Computed values

formula, method, remark, result
film of a-Si0.7Al0.3O1.85 on MoTe2 monolayer, dielectric-dependent PBE0, a learned potential made the glass; this method failed its lab check, calculated electronic band gap of the insulating layer 8.938 eV
a-ZrO2/CoTl interface, r2SCAN with HSE06 band edges, a learned potential made the glass; doubtful, hole Schottky barrier 3.847 eV